## CH2CO on the (110) surface of molybdenum
detailed balance with unit sticking on r²SCAN+rVV10//rev-vdW-DF2 results
remark: the same calculation in rev-vdW-DF2 missed its lab check on binding energies
base-10 logarithm of the desorption rate constant in s⁻¹ at 200 °C: -14.2
base-10 logarithm of the desorption rate constant in s⁻¹ at 300 °C: -8.6
base-10 logarithm of the desorption rate constant in s⁻¹ at 400 °C: -4.7